At the HISS level, the La5Se4S (100) surface (I4/mmm, no. 139) (8.5 Å slab) (remark: doubtful: it includes the strain energy of another functional's geometry) shows an E_surf of 0.96 J/m^2.